Calculated properties

V<sub>2</sub>Pt<sub>3</sub>Ir<sub>3</sub> (P-6m2) by AM05 (remark: doubtful: it includes the strain energy of another functional's geometry) → E<sub>form</sub> -0.4 eV atom⁻¹
CsClF<sub>2</sub> (R-3m) by r²SCAN → E<sub>form</sub> -1.8 eV atom⁻¹
Na<sub>2</sub>TiWN<sub>4</sub> (I-4) by LDA (remark: doubtful: it includes the strain energy of another functional's geometry) → E<sub>form</sub> -1.0 eV atom⁻¹
InGaPAs (Pm) by WC (remark: doubtful: it includes the strain energy of another functional's geometry) → E<sub>form</sub> -0.3 eV atom⁻¹
ordered In<sub>0.25</sub>Ga<sub>0.75</sub>P<sub>0.25</sub>Sb<sub>0.75</sub> (Amm2) by LDA (remark: doubtful: it includes the strain energy of another functional's geometry) → E<sub>form</sub> -0.1 eV atom⁻¹
CaCu<sub>2</sub>O<sub>4</sub> (I4<sub>1</sub>/a) by PBEsol → E<sub>form</sub> -1.4 eV atom⁻¹
ordered Mg<sub>0.25</sub>Zn<sub>0.75</sub>S<sub>0.75</sub>Se<sub>0.25</sub> (Amm2) by PBEsol → E<sub>form</sub> -0.9 eV atom⁻¹
AgNi<sub>5</sub> (Pmmm) by MACE-MPA-0 (machine-learned potential) → E<sub>form</sub> 0.1 eV atom⁻¹